Calculated properties

r2SCAN meta-GGA run on umangite (Cu3Se2) (remark: the magnetic order is undecided) finished: largest atomic moment = 0.12 μB, magnetisation = 0.07 T, size of the spin polarisation at Fermi level = 25 %, lead of parallel spins over the best other order = 2 meV per magnetic atom